According to r2SCAN meta-GGA, VMo3N4 (#186) has a volume of 9.8 Å³ per atom.